First-principles data

Compound	Symmetry	Case	Theory	Result
Pd2Ag2Al	#139	-	WC	calculated energy band gap 0.0 eV
Mg6ZnO7	#139	-	HSEsol	calculated direct band gap 5.478 eV
Li2SrSiO4	#121	-	G0W0+BSE	ground-state direct-exciton binding energy 0.865 eV; E_X (lowest bright state) 7.952 eV; refractive index n at 589 nm with electron-hole interaction 1.721
TaNb2Si6	#21	-	DFT (r2SCAN)	room-temperature resistivity 31 μΩ-cm
Rb2CaCl2I2	#139	pressurized to 4.5 GPa	hybrid DFT (HSE06)	calculated direct band gap 5.447 eV
Sc2SeTe2	R-3m	+1.5% shear strain between [1-100] and [11-20]	r2SCAN+rVV10	calculated direct band gap 1.204 eV
defect chalcopyrite CdAl2Te4	I-4	-	HSE06@PBE	calculated direct band gap 2.473 eV
K2Li2SnTe4	#42	+3.6% (001) biaxial strain	DFT (PBEsol)	frequency of the lowest Γ-point optical mode (negative values denote imaginary frequencies) 41.11 cm^-1